First-principles data

2D heterostructure MoTe2/Mo0.5W0.5S2 by HSE06 with r2SCAN's spin-orbit shift => theoretical band gap of Mo0.5W0.5S2 2.05 eV, theoretical band gap of MoTe2 1.37 eV